Calculated properties

With PET-MAD-S 1.6 (machine-learned potential), we obtain for TiNbMo$_{3}$Al [Amm2, no. 38] (remark: doubtful: the cell is unstable against strain in DFT) a Hill-averaged shear modulus G$_{H}$ of 53.58 GPa, a VRH Young's modulus of 144.5 GPa, a Poisson's ratio (Hill) of 0.349, a polycrystalline longitudinal sound velocity of 5.386 km s⁻¹, a transverse wave speed c$_{T}$ in a polycrystalline solid of 2.596 km s⁻¹ and an elastic-constant Debye temperature T$_{D}$ of 345.8 K.
Calculations on CaAg$_{2}$Te$_{2}$ [P$\bar{3}$m1, no. 164] with PET-OMAD-S (machine-learned potential) yield a Hill-averaged shear modulus G$_{H}$ of 12.48 GPa, a VRH Young's modulus of 34.43 GPa, a single-crystal elastic constant C11 of 73.82 GPa, a single-crystal elastic constant C12 of 38.58 GPa, a single-crystal elastic constant C13 of 34.16 GPa and a single-crystal elastic constant C33 of 67.32 GPa.
With PET-MAD-S 1.6 (machine-learned potential), we obtain for Au$_{4}$Ag$_{2}$ZnCd [I4/mmm, no. 139] a Hill-averaged shear modulus G$_{H}$ of 19.33 GPa, a VRH Young's modulus of 54.57 GPa, a max. Γ phonon freq. (computed cell) of 167.9 cm⁻¹, a Poisson's ratio (Hill) of 0.411, a polycrystalline longitudinal sound velocity of 3.023 km s⁻¹ and a transverse wave speed c$_{T}$ in a polycrystalline solid of 1.174 km s⁻¹.
Calculations on Ag$_{2}$ScBO$_{4}$ [I$\bar{4}$, no. 82] with PBEsol yield a Hill-averaged shear modulus G$_{H}$ of 10.69 GPa, a VRH Young's modulus of 31.26 GPa, a single-crystal elastic constant C11 of 160.7 GPa, a single-crystal elastic constant C12 of 124.8 GPa and a single-crystal elastic constant C13 of 123.0 GPa.
Calculations on YBiO2S [P3m1] with PET-OMAD-S (machine-learned potential) yield a Hill-averaged shear modulus G$_{H}$ of 50.03 GPa, a VRH Young's modulus of 130.5 GPa, a single-crystal elastic constant C11 of 166.9 GPa, a single-crystal elastic constant C12 of 86.03 GPa, a single-crystal elastic constant C13 of 81.55 GPa and a single-crystal elastic constant C33 of 169.0 GPa.
With PET-OMAD-S+D3(BJ) (machine-learned potential), we obtain for Li$_{2}$ZrI$_{6}$ [R$\bar{3}$, no. 148] a Hill-averaged shear modulus G$_{H}$ of 13.30 GPa, a VRH Young's modulus of 32.65 GPa, a single-crystal elastic constant C11 of 41.41 GPa, a single-crystal elastic constant C12 of 9.79 GPa, a single-crystal elastic constant C13 of 9.94 GPa and a single-crystal elastic constant C33 of 37.90 GPa.
With LDA, we obtain for LiSrSb [P4/nmm, no. 129] a Hill-averaged shear modulus G$_{H}$ of 27.38 GPa, a VRH Young's modulus of 66.64 GPa, a single-crystal elastic constant C11 of 84.55 GPa, a single-crystal elastic constant C12 of 15.30 GPa and a single-crystal elastic constant C13 of 26.13 GPa.
With PET-OMat-S (machine-learned potential), we obtain for Al$_{6}$PAs$_{2}$Sb$_{3}$ [P3m1, no. 156] a Hill-averaged shear modulus G$_{H}$ of 31.77 GPa, a VRH Young's modulus of 80.56 GPa, a single-crystal elastic constant C11 of 102.5 GPa, a single-crystal elastic constant C12 of 39.17 GPa, a single-crystal elastic constant C13 of 29.39 GPa and a single-crystal elastic constant C33 of 119.3 GPa.